Simulation summary

At the DFT-HSE06 level, H_{i}–O_{N} in h-boron nitride (at the measured lattice, charge +1, spin 1/2, about Cs symmetry, nucleus: B with 3 N at 1.44 to 1.46 Å, 2.35 Å from the atom with the most spin, mean of 2 alike) (remark: in a test radical the isotropic part was over 25% off the all-electron value) shows an isotropic ¹¹B hyperfine coupling a of -3.68 MHz and an axial ¹¹B hyperfine coupling b (A∥ = a + 2b) of 1.18 MHz.
According to DFT-HSE06, B_{Al}–B_{Al} in w-aluminium nitride (charge +1, spin 1/2, about C1 symmetry, nucleus: B with 4 N at 1.60 to 1.66 Å, part of the defect, 1.6 Å from the atom with the most spin) (remark: in a test radical the isotropic part was over 25% off the all-electron value) has an isotropic ¹¹B hyperfine coupling a of -22.9 MHz and an axial ¹¹B hyperfine coupling b (A∥ = a + 2b) of 2.62 MHz.